Task: estimate the r2SCAN with HSE06 band edges result for F replacing O in Ag₆SiO₄(SeO₄) (I4₁/amd) (16h position, fractional coordinates 0, 0.06, 0.82, at the chemical potentials of the compound's decomposition products) (remark: further charges may be stable).
Answer: defect formation energy at the valence band maximum (q = +1) 0.52 eV